DFT results

Task: estimate the PBEsol+DMFT result for an In substitutional on Ir (In_Ir) in IrRh₂Ni₅ (#139) (1 in 4).
Answer: largest lasting moment of a d shell in the paramagnet 0.369 μB and largest instantaneous moment of a d shell 1.241 μB